| compound | space group | system | functional | surface energy [J/m2] |
|---|---|---|---|---|
| Heusler Ru2TaAl | Fm-3m | (111) surface | r2SCAN | 3.5 |
| Ba$_{2}$Pd(100) slab | P4$_{2}$/mnm | - | PBEsol | 0.6 |